Computed values

Crystal & Space group & Case & Theory & Remark & Result \\
\hline
trigonal SnMoSe$_3$Te & P3m1 & Te-site I (I$_{\mathrm{Te}}$), 1 of 4 replaced & rVV10 & - & density of states within about 0.4 eV of the Fermi level 0.450 states/eV per atom \\
trigonal Y$_2$ZnGa$_3$ & P3m1 & - & PBEsol & doubtful: it relaxed to a cell whose proportions differ from the given one's by over 8% & density of states within about 0.4 eV of the Fermi level 0.438 states/eV per atom \\
orthorhombic CoNiSi & Pnma & - & r²SCAN & - & density of states within about 0.4 eV of the Fermi level 0.768 states/eV per atom \\
tetragonal Ca$_2$Ag$_3$AlSn$_4$ & P-4m2 & - & optB88-vdW & - & density of states within about 0.4 eV of the Fermi level 0.230 states/eV per atom \\
rhombohedral Ni$_6$Ga$_8$Al & R-3 & Ga-site Ge (Ge$_{\mathrm{Ga}}$) (6-fold site), 1 of 16 replaced & r²SCAN & - & density of states within about 0.4 eV of the Fermi level 0.262 states/eV per atom \\
Sc4MoAl3 & I4/mmm & - & PBEsol & - & density of states within about 0.4 eV of the Fermi level 0.679 states/eV per atom \\
Ge9Si2C & P3m1 & - & r²SCAN & - & density of states within about 0.4 eV of the Fermi level 0.082 states/eV per atom \\
rhombohedral Fe$_3$Te$_8$ & R-3 & Fe-site Cr (Cr$_{\mathrm{Fe}}$), 1 of 9 replaced & PBEsol & - & density of states within about 0.4 eV of the Fermi level 0.700 states/eV per atom; spin polarisation near the Fermi level -26.91 %; net spin moment of the cell 7.139 μB; largest spin moment on one atom 2.756 μB \\
orthorhombic Ni$_5$Ge$_2$ & Cccm & neutral Ni-on-Ge antisite defect (Ni$_{\mathrm{Ge}}$), 28 atoms/cell & LDA & - & density of states within about 0.4 eV of the Fermi level 0.927 states/eV per atom \\
monoclinic Ti$_5$O & C2/c & neutral N at an interstitial site (N$_{\mathrm{i}}$), 36 atoms/cell & HSE06 & - & density of states within about 0.4 eV of the Fermi level 0.445 states/eV per atom \\
tetragonal Y$_5$CuTe$_4$ & I4/m & Cu-site Au (Au$_{\mathrm{Cu}}$), 1 of 4 replaced & r²SCAN & - & density of states within about 0.4 eV of the Fermi level 0.505 states/eV per atom \\
tetragonal Sc$_2$NiIn$_8$ & P4/mmm & neutral Sc vacancy (V$_{\mathrm{Sc}}$), 33 atoms/cell & r2SCAN+rVV10 & - & density of states within about 0.4 eV of the Fermi level 0.377 states/eV per atom \\
tetragonal SrCa$_2$Au & P4/mmm & neutral Ca vacancy (V$_{\mathrm{Ca}}$), 32 atoms/cell & LDA & - & density of states within about 0.4 eV of the Fermi level 0.912 states/eV per atom \\
tetragonal LaYAgCu & P4mm & - & PBEsol & - & density of states within about 0.4 eV of the Fermi level 0.911 states/eV per atom \\
tetragonal MoNiAu$_2$ & P4mm & Au-site Cu (Cu$_{\mathrm{Au}}$) (next to 8 Au and 4 Mo), 1 of 16 replaced & TM & doubtful: the cells may differ in a second way, such as a distortion that only some of them made, so their differences needn't come from the stated change & density of states within about 0.4 eV of the Fermi level 0.652 states/eV per atom \\
FeNiAs & P31m & neutral As vacancy (next to 6 Fe and 3 Ni), 27-atom cell & r²SCAN & not the ground state & density of states within about 0.4 eV of the Fermi level 0.595 states/eV per atom; spin polarisation near the Fermi level -26.02 %; net spin moment of the cell 26.57 μB; largest spin moment on one atom 3.066 μB \\